Relaxed structures from a DFT study of Cd on Al's site at the threading screw (c-type) dislocation in AlN (P63mc)

They can include metastable forms and reference structures, such as a clean host or a free molecule. Learned potentials proposed many of the starting structures, and made any amorphous part.

The defect in the dipole's cell (Al335CdN336, net moment 1 μB), relaxed in r2SCAN:
672
Lattice="17.0646 -18.8737 2.4891 20.2065 18.8737 -2.4891 0 0 9.9566" pbc="T T T"
N 26.644 11.677 -1.411
N 17.369 11.683 -1.321
N 15.823 14.353 -1.305
N 20.455 11.694 -1.197
N 23.552 11.691 -1.229
N 18.902 14.409 -1.087
Al 14.229 9.889 -1.018
N 22.006 14.402 -1.039
Al 26.67 9.874 -0.869
Al 15.8 7.224 -0.82
Al 17.348 9.889 -0.761
Al 15.787 12.556 -0.824
N 20.453 17.106 -0.782
Al 25.115 7.183 -0.747
Al 23.561 9.884 -0.686
Al 25.119 12.574 -0.668
Al 17.346 4.504 -0.554
Al 18.899 7.191 -0.644
Al 22.007 7.187 -0.619
Al 20.452 9.887 -0.648
Al 18.895 12.586 -0.614
Al 22.007 12.582 -0.566
Al 20.452 4.495 -0.466
Al 23.567 4.485 -0.522
Al 17.33 15.275 -0.498
Al 20.452 15.275 -0.378
Al 18.901 1.808 -0.231
Al 22.008 1.802 -0.225
N 34.372 1.824 -0.232
N 4.915 4.509 -0.102
Al 1.804 0.885 0.101
Al 4.9 0.884 0.098
Al 35.961 0.887 0.147
N 7.981 4.618 0.1
Al 14.116 -0.923 0.202
N 9.335 2.077 0.178
N 32.831 4.514 0.22
Al 26.561 -0.953 0.272
Al 7.942 0.928 0.256
Al 32.815 0.939 0.34
N 31.159 1.816 0.252
N 9.599 7.212 0.403
Al 15.767 -3.581 0.497
Al 25.073 -3.605 0.517
Al 6.456 3.598 0.486
N 11.157 9.902 0.544
N 11.067 -4.504 0.607
N 11.159 4.508 0.591
N 29.772 -4.53 0.681
Al 29.621 -1.328 0.697
Al 11.064 1.501 0.676
N 29.69 4.511 0.691
Al 12.665 -3.53 0.829
Al 7.98 6.353 0.81
N 12.709 7.208 0.762
Al 26.608 -6.333 0.885
Al 28.092 -3.744 0.936
Al 31.313 3.59 0.94
Al 9.449 3.774 0.886
N 28.18 7.194 0.883
N 14.257 9.903 0.884
N 31.393 -1.901 1.038
N 12.873 1.964 1.041
N 26.631 9.877 1.031
N 7.979 -4.489 1.063
N 26.588 4.513 1.112
N 14.281 4.556 1.099
N 15.816 7.213 1.081
N 25.072 7.195 1.15
N 17.361 9.898 1.139
N 15.812 12.596 1.075
Al 11.13 -6.289 1.186
N 9.563 -1.738 1.23
N 28.096 1.821 1.228
Al 11.118 6.308 1.169
N 23.538 9.897 1.214
N 25.091 12.594 1.234
Al 9.571 -8.997 1.326
Al 29.735 -6.302 1.282
N 17.344 4.474 1.346
Al 29.772 6.29 1.294
N 18.9 7.182 1.256
N 21.991 7.183 1.283
Al 12.671 9.002 1.32
N 20.449 9.894 1.253
N 18.907 12.604 1.287
N 21.999 12.601 1.334
N 4.902 -4.479 1.355
N 20.44 4.472 1.436
N 23.534 4.474 1.38
N 17.365 15.309 1.402
Al 9.565 -3.621 1.518
N 6.431 -1.777 1.536
Al 28.219 8.981 1.473
Al 14.221 11.693 1.478
N 20.458 15.302 1.522
Al 8.017 -6.304 1.558
Al 31.301 -3.622 1.582
N 34.385 -1.746 1.647
N 15.768 1.749 1.581
N 25.069 1.767 1.581
Al 12.703 3.683 1.561
Al 28.169 3.659 1.571
Al 14.235 6.346 1.578
Al 26.648 6.309 1.641
Al 15.785 9.007 1.626
N 3.353 -1.772 1.679
N 18.878 1.768 1.67
N 21.984 1.767 1.678
Al 25.101 8.985 1.723
Al 26.652 11.65 1.672
Al 17.333 6.297 1.816
Al 18.893 8.986 1.805
Al 22 8.987 1.839
Al 17.343 11.683 1.757
Al 23.555 11.682 1.85
Al 15.792 14.359 1.758
Al 6.47 -3.612 1.924
Al 29.534 0.992 1.938
Al 15.771 3.607 1.917
Al 20.443 6.29 1.915
Al 23.55 6.291 1.861
Al 20.448 11.683 1.88
N 17.298 -0.93 1.992
N 20.415 -0.925 1.978
N 23.508 -0.934 2.005
N 1.804 0.924 2.002
N 4.904 0.93 2.004
N 35.965 0.935 2.043
Al 25.101 3.604 1.958
Al 18.898 14.377 1.993
Al 22.007 14.376 2.039
Al 3.359 -3.603 2.085
N 14.092 -0.976 2.122
N 26.535 -0.954 2.126
N 7.948 0.941 2.121
Al 18.882 3.6 2.076
Al 21.993 3.597 2.088
Al 7.884 -0.886 2.23
Al 10.671 -0.716 2.209
Al 14.136 0.947 2.19
Al 26.59 0.888 2.228
N 32.817 0.98 2.236
N 18.868 -14.375 2.342
N 18.868 -3.612 2.259
N 21.982 -3.616 2.273
Al 4.896 -0.912 2.345
Al 32.763 -0.931 2.261
N 29.421 -0.72 2.34
Al 17.315 0.91 2.337
Al 20.466 17.068 2.291
N 15.746 -14.373 2.441
N 20.428 -6.297 2.439
N 15.75 -3.619 2.392
N 25.093 -3.629 2.419
Al 1.804 -0.91 2.388
Al 35.958 -0.905 2.383
Al 20.43 0.909 2.367
Al 23.533 0.907 2.351
N 10.975 1.001 2.439
N 6.475 3.623 2.392
N 17.315 -11.688 2.523
N 20.426 -11.679 2.49
N 18.873 -8.99 2.524
N 17.317 -6.3 2.495
N 23.543 -6.305 2.533
N 23.524 -11.643 2.607
N 15.765 -9.002 2.639
N 21.98 -8.978 2.554
N 14.199 -11.677 2.702
N 25.102 -8.988 2.734
N 14.207 -6.34 2.696
N 12.636 -3.682 2.734
Al 15.739 -1.768 2.73
Al 18.863 -1.782 2.664
Al 21.964 -1.785 2.676
Al 3.358 1.782 2.685
N 9.554 3.699 2.745
N 8.026 6.33 2.71
N 26.655 -6.308 2.783
N 28.198 -3.638 2.789
Al 25.034 -1.791 2.782
Al 6.437 1.786 2.781
Al 34.438 1.777 2.824
N 31.345 3.769 2.81
Al 17.319 -15.293 2.889
Al 20.423 -15.294 2.864
N 12.641 -8.993 2.894
Al 20.425 -4.479 2.912
Al 18.877 -12.596 3.041
N 11.074 -11.68 3.009
Al 17.326 -4.48 2.969
Al 23.526 -4.487 2.995
Al 28.134 -1.755 3.03
Al 4.91 4.487 2.974
Al 14.213 -15.285 3.066
Al 15.775 -12.594 3.146
Al 21.972 -12.584 3.084
Al 20.427 -9.887 3.111
Al 18.88 -7.185 3.073
Al 21.974 -7.178 3.098
N 11.083 -6.304 3.087
Al 9.493 1.853 3.05
N 11.159 6.282 3.07
Al 17.333 -9.898 3.151
Al 23.516 -9.865 3.224
N 9.532 -8.991 3.224
Al 15.789 -7.205 3.198
N 29.783 -6.257 3.181
Al 14.241 -4.539 3.18
Al 7.978 4.526 3.231
N 29.74 6.308 3.192
N 12.708 8.977 3.22
Al 14.23 -9.89 3.333
Al 25.076 -7.187 3.274
Al 26.619 -4.494 3.268
Al 12.725 -1.959 3.321
Al 31.485 2.029 3.323
Al 32.929 4.574 3.293
Al 12.672 -12.58 3.394
N 9.424 -3.725 3.388
N 28.063 3.771 3.447
N 28.191 8.99 3.373
N 14.263 11.676 3.375
Al 26.634 -9.87 3.474
Al 12.678 -7.203 3.484
N 7.956 -6.331 3.459
N 31.354 -3.499 3.516
N 12.671 3.527 3.459
N 14.249 6.276 3.473
N 26.602 6.342 3.543
Al 9.566 7.197 3.474
N 15.807 8.979 3.525
Al 11.121 -9.896 3.632
Al 28.188 -7.173 3.584
N 29.7 1.597 3.611
N 25.078 8.997 3.624
Al 11.122 9.893 3.623
N 26.635 11.669 3.574
Al 11.101 -4.515 3.672
Al 29.724 -4.452 3.748
Al 11.075 4.501 3.688
N 17.348 6.27 3.715
N 18.906 8.974 3.705
N 21.996 8.984 3.741
N 17.372 11.671 3.655
N 15.848 14.341 3.651
Al 9.566 -7.211 3.844
N 6.43 -3.577 3.834
N 10.963 -1.372 3.804
N 15.787 3.564 3.808
Al 29.771 4.503 3.751
N 20.444 6.272 3.815
N 23.533 6.278 3.764
N 20.456 11.691 3.781
N 23.548 11.699 3.751
N 25.071 3.583 3.867
Al 12.662 7.194 3.852
N 18.915 14.398 3.894
N 22.012 14.404 3.941
N 3.343 -3.573 3.985
N 18.886 3.573 3.974
N 21.983 3.572 3.988
Al 28.218 7.2 3.954
Al 14.223 9.886 3.962
N 7.906 -0.867 4.077
N 14.128 0.867 4.105
N 26.601 0.89 4.107
Al 26.661 9.874 4.114
Al 7.968 -4.597 4.179
Al 9.288 -2.056 4.211
N 4.886 -0.877 4.244
N 32.903 -0.836 4.179
N 17.311 0.877 4.23
Al 28.01 2.067 4.201
Al 14.199 4.49 4.153
Al 26.606 4.598 4.236
Al 15.776 7.192 4.157
Al 25.088 7.219 4.237
Al 17.342 9.876 4.218
Al 15.797 12.547 4.152
N 20.481 17.108 4.194
N 1.808 -0.877 4.286
N 35.995 -0.866 4.276
N 20.431 0.881 4.267
N 23.532 0.878 4.253
Al 12.463 1.768 4.263
Al 18.886 7.186 4.333
Al 20.446 9.886 4.331
Al 23.551 9.896 4.295
Al 25.118 12.58 4.311
Al 4.903 -4.505 4.433
Al 17.315 4.494 4.421
Al 21.994 7.192 4.361
Al 18.898 12.579 4.367
Al 22.006 12.585 4.414
Al 31.488 -1.9 4.525
Al 20.435 4.495 4.513
Al 23.541 4.5 4.459
Al 17.349 15.269 4.476
N 15.805 -1.824 4.625
N 18.89 -1.811 4.563
N 21.994 -1.811 4.577
N 3.386 1.811 4.585
Al 15.71 1.803 4.601
Al 20.461 15.276 4.6
Al 6.436 -1.81 4.673
N 25.1 -1.815 4.683
Al 34.44 -1.802 4.691
N 6.521 1.81 4.683
Al 18.867 1.807 4.74
Al 25.093 1.812 4.671
N 34.478 1.83 4.719
N 17.32 -15.26 4.79
N 20.43 -15.261 4.764
N 20.44 -4.499 4.813
Al 3.355 -1.809 4.764
Al 21.987 1.807 4.756
N 18.88 -12.577 4.941
N 17.331 -4.506 4.868
N 23.558 -4.504 4.897
N 28.176 -1.917 4.902
N 9.701 1.858 4.908
N 4.941 4.501 4.877
N 14.21 -15.247 4.963
N 15.768 -12.569 5.047
N 21.989 -12.569 4.986
N 20.437 -9.882 5.013
N 18.885 -7.194 4.974
N 21.995 -7.187 4.999
N 17.331 -9.894 5.051
N 23.544 -9.873 5.124
N 15.79 -7.225 5.097
N 14.267 -4.615 5.076
Al 17.347 -0.882 5.064
Al 20.439 -0.882 5.057
Al 23.537 -0.878 5.091
Al 1.83 0.885 5.082
Al 4.94 0.881 5.088
Al 36.018 0.883 5.135
N 8.059 4.518 5.122
Al 17.323 -17.091 5.195
N 14.216 -9.869 5.232
N 25.109 -7.202 5.172
N 26.67 -4.532 5.161
N 12.914 -2.075 5.154
Al 14.307 -0.926 5.228
Al 26.663 -0.902 5.171
Al 8.131 0.923 5.186
N 31.629 2.09 5.168
N 32.913 4.609 5.194
N 12.67 -12.514 5.286
Al 18.889 -3.578 5.339
Al 32.983 0.919 5.318
Al 18.88 -14.393 5.42
N 26.669 -9.884 5.373
N 12.65 -7.204 5.386
Al 21.989 -3.579 5.351
Al 29.976 1.362 5.409
N 9.611 7.199 5.372
Al 15.785 -14.388 5.52
N 11.092 -9.883 5.532
N 28.232 -7.198 5.481
Al 20.435 -6.276 5.518
Al 15.792 -3.595 5.458
Al 25.09 -3.582 5.501
Al 6.481 3.581 5.481
N 11.156 9.889 5.521
Al 17.338 -11.694 5.602
Al 20.429 -11.686 5.568
Al 18.885 -8.984 5.601
Al 21.978 -8.974 5.635
Al 17.342 -6.285 5.569
Al 23.536 -6.279 5.614
N 11.089 -4.503 5.572
N 29.81 -4.493 5.645
N 11.18 4.504 5.582
Al 23.515 -11.667 5.695
Al 15.8 -8.998 5.72
N 9.537 -7.2 5.745
Al 11.185 -1.498 5.655
N 29.77 4.509 5.657
N 12.706 7.195 5.748
Al 14.248 -11.66 5.781
Al 25.081 -8.984 5.813
Al 14.269 -6.348 5.789
Al 28.168 -3.573 5.846
Al 9.582 3.531 5.807
Al 8.02 6.297 5.781
Al 26.632 -6.296 5.858
Al 12.8 -3.772 5.863
N 28.192 7.198 5.856
N 14.258 9.892 5.861
Al 12.68 -8.993 5.972
N 9.376 -1.961 6.023
Al 31.443 3.723 5.981
N 14.269 4.488 6.036
N 26.644 9.895 6.014
Al 11.128 -11.675 6.091
N 7.967 -4.552 6.084
N 28.263 1.877 6.056
N 26.647 4.508 6.137
N 15.81 7.192 6.053
N 25.088 7.195 6.138
N 17.363 9.887 6.117
N 15.823 12.577 6.052
Al 11.13 -6.303 6.151
Al 29.733 -6.281 6.247
Cd 29.621 -0.9 6.239
N 12.686 1.74 6.202
Al 11.115 6.287 6.159
N 18.903 7.18 6.234
N 20.453 9.892 6.232
N 23.546 9.899 6.195
N 25.103 12.605 6.211
Al 9.574 -8.993 6.302
N 4.902 -4.471 6.334
N 17.347 4.477 6.324
Al 29.787 6.296 6.252
N 21.999 7.181 6.263
Al 12.673 8.991 6.299
N 18.91 12.6 6.268
N 22.005 12.602 6.314
N 31.567 -1.906 6.365
N 20.451 4.471 6.414
N 23.556 4.465 6.359
N 17.36 15.307 6.382
Al 9.544 -3.68 6.544
N 15.819 1.777 6.505
Al 12.682 3.621 6.491
Al 14.23 6.302 6.532
Al 28.228 8.987 6.45
Al 14.226 11.68 6.45
N 20.463 15.302 6.499
Al 8.011 -6.342 6.561
Al 31.327 -3.696 6.634
N 34.489 -1.764 6.588
N 6.482 -1.746 6.57
N 25.167 1.738 6.573
N 18.902 1.771 6.641
Al 28.254 3.631 6.576
Al 26.67 6.311 6.634
Al 15.784 8.993 6.599
N 3.373 -1.766 6.665
N 22.019 1.765 6.658
Al 25.113 8.992 6.704
Al 17.346 11.672 6.736
Al 26.676 11.681 6.65
Al 17.336 6.296 6.794
Al 23.561 6.286 6.841
Al 18.897 8.984 6.783
Al 22.006 8.986 6.818
Al 23.565 11.687 6.827
Al 15.798 14.339 6.755
Al 6.476 -3.605 6.904
Al 15.78 3.611 6.894
Al 25.132 3.59 6.935
Al 20.449 6.289 6.893
Al 20.453 11.684 6.859
N 17.346 -0.929 6.97
N 20.45 -0.924 6.958
N 23.572 -0.93 6.988
N 1.82 0.927 6.983
N 4.945 0.932 6.983
N 35.972 0.93 7.039
Al 18.898 14.379 6.967
Al 22.015 14.378 7.016
N 17.342 -17.058 7.096
Al 3.365 -3.599 7.068
N 26.763 -0.973 7.094
N 14.303 -0.939 7.093
N 8.154 0.978 7.106
Al 18.892 3.601 7.051
Al 22.008 3.596 7.069
N 18.886 -3.611 7.239
N 22 -3.613 7.25
Al 8.114 -0.945 7.175
Al 11.576 0.721 7.182
Al 14.366 0.888 7.202
Al 26.785 0.918 7.21
N 32.854 0.93 7.188
N 18.886 -14.374 7.321
Al 4.936 -0.908 7.329
Al 32.969 -0.908 7.264
Al 17.357 0.912 7.311
Al 20.457 0.91 7.344
Al 23.587 0.91 7.334
Al 20.475 17.067 7.276
N 15.774 -14.362 7.42
N 20.437 -6.298 7.418
N 15.775 -3.62 7.364
N 25.12 -3.617 7.396
N 11.276 -0.995 7.414
Al 1.824 -0.908 7.37
Al 36.002 -0.91 7.379
N 6.495 3.619 7.376
N 17.327 -11.683 7.503
N 20.439 -11.682 7.47
N 18.881 -8.99 7.503
N 21.991 -8.985 7.534
N 17.328 -6.302 7.471
N 23.553 -6.3 7.513
N 23.549 -11.673 7.592
N 15.776 -8.991 7.62
Al 18.895 -1.781 7.646
N 14.226 -11.644 7.682
N 25.108 -8.993 7.71
N 14.224 -6.325 7.69
N 12.695 -3.696 7.723
Al 22.001 -1.782 7.653
Al 25.125 -1.77 7.734
Al 3.378 1.784 7.66
Al 6.507 1.77 7.716
N 9.61 3.683 7.713
N 8.038 6.339 7.673
Al 20.441 -15.294 7.842
N 26.666 -6.314 7.75
N 28.245 -3.615 7.752
Al 15.813 -1.785 7.751
Al 34.401 1.768 7.821
Al 17.338 -15.291 7.869
N 12.648 -8.98 7.873
Al 17.341 -4.484 7.944
Al 20.439 -4.479 7.89
N 31.278 3.548 7.863
Al 14.243 -15.278 8.034
Al 18.886 -12.595 8.021
N 11.095 -11.659 7.994
Al 23.543 -4.478 7.974
Al 12.755 -1.85 8.025
Al 4.919 4.48 7.955
Al 15.786 -12.586 8.125
Al 21.984 -12.593 8.067
Al 17.339 -9.895 8.132
Al 20.434 -9.889 8.091
Al 18.887 -7.185 8.052
Al 21.983 -7.18 8.076
N 11.088 -6.278 8.053
N 29.775 -6.288 8.15
N 11.162 6.303 8.061
Al 23.529 -9.883 8.201
N 9.538 -8.972 8.204
Al 15.801 -7.199 8.187
Al 25.082 -7.191 8.247
Al 14.271 -4.522 8.208
Al 26.638 -4.501 8.215
N 29.629 0.644 8.205
Al 8.005 4.539 8.16
N 29.736 6.253 8.157
N 12.711 8.987 8.198
Al 14.24 -9.872 8.317
Al 28.159 -1.843 8.277
Al 31.223 1.695 8.279
Al 9.521 1.96 8.3
Al 32.879 4.465 8.293
Al 12.707 -12.533 8.384
N 9.576 -3.523 8.442
N 12.823 3.727 8.361
N 14.29 6.331 8.433
N 28.195 8.97 8.35
N 14.263 11.674 8.35
Al 26.635 -9.885 8.451
Al 12.683 -7.191 8.458
N 7.996 -6.273 8.456
N 31.353 -3.644 8.506
N 28.187 3.483 8.48
N 26.644 6.262 8.528
Al 9.567 7.201 8.457
N 15.819 8.997 8.5
Al 11.126 -9.881 8.614
Al 28.184 -7.191 8.563
Al 11.146 4.515 8.648
N 25.095 8.976 8.601
Al 11.121 9.888 8.601
Al 11.173 -4.497 8.67
Al 29.729 -4.513 8.748
N 29.814 -0.821 8.735
N 17.361 6.28 8.697
N 23.547 6.265 8.739
N 18.911 8.979 8.684
N 22.002 8.98 8.718
Al 9.583 -7.191 8.835
N 6.459 -3.562 8.795
N 11.283 1.375 8.78
N 25.09 3.543 8.828
N 15.818 3.578 8.804
Al 29.769 4.462 8.762
N 20.454 6.273 8.793
Al 12.679 7.208 8.818
Al 28.227 7.176 8.942
N 3.358 -3.572 8.967
N 14.342 0.869 9.05
N 18.906 3.573 8.95
N 21.999 3.569 8.967
Al 8.048 -4.489 9.137
Al 31.48 -1.865 9.145
N 8.121 -0.864 9.091
N 32.977 -0.826 9.136
N 26.66 0.801 9.124
Al 9.785 -1.767 9.25
N 4.939 -0.875 9.221
N 17.365 0.878 9.21
N 20.451 0.878 9.243
N 23.553 0.867 9.229
Al 12.96 2.057 9.185
Al 26.673 4.472 9.186
Al 14.28 4.596 9.152
N 1.821 -0.879 9.268
N 35.996 -0.877 9.278
Al 28.297 1.705 9.295
Al 4.931 -4.494 9.409
N 18.863 -1.81 9.546
Al 6.54 -1.802 9.589
N 21.975 -1.817 9.55
N 25.062 -1.847 9.627
N 3.353 1.812 9.558
N 6.441 1.826 9.612
Al 15.815 1.81 9.642
Al 25.141 1.782 9.636
N 20.438 -15.261 9.742
Al 3.385 -1.807 9.735
N 15.727 -1.809 9.653
Al 34.429 -1.801 9.704
N 17.319 -15.26 9.769
N 17.305 -4.501 9.847
N 20.426 -4.5 9.791
N 14.197 -15.269 9.934
N 18.877 -12.577 9.92
N 23.539 -4.513 9.873
N 12.545 -1.858 9.883
N 15.758 -12.578 10.025
N 21.99 -12.574 9.966
N 17.319 -9.89 10.031
N 20.431 -9.884 9.991
N 18.872 -7.192 9.953
N 21.984 -7.191 9.975
Al 20.423 -0.885 10.034
N 23.539 -9.878 10.098
N 15.761 -7.203 10.084
N 25.092 -7.222 10.146
N 26.622 -4.6 10.11
N 14.187 -4.518 10.099
N 28.018 -2.08 10.09
Al 17.31 -0.88 10.053
Al 23.519 -0.891 10.059
Al 17.326 -17.089 10.177
N 14.2 -9.888 10.216
N 12.642 -12.589 10.282
Al 18.872 -3.579 10.316
Al 21.976 -3.582 10.329
Al 18.88 -14.394 10.398
N 26.666 -9.886 10.352
N 12.634 -7.202 10.356
Al 15.769 -14.397 10.495
Al 20.427 -11.689 10.546
N 11.088 -9.9 10.512
N 28.223 -7.208 10.465
Al 20.426 -6.277 10.496
Al 17.328 -11.695 10.58
Al 18.878 -8.985 10.58
Al 21.973 -8.977 10.611
Al 17.327 -6.281 10.552
Al 23.526 -6.288 10.588
Al 23.519 -11.671 10.664
Al 15.781 -8.993 10.699
N 9.54 -7.199 10.732
Al 14.226 -11.692 10.763
Al 25.073 -8.995 10.79
Al 14.226 -6.298 10.762
Al 12.672 -8.993 10.951
Al 11.115 -11.701 11.067
N 17.305 -17.061 12.075
